Simulation summary

[PBEsol] Sc2Cu3In2 in R-3m: formation enthalpy = -0.19 eV/atom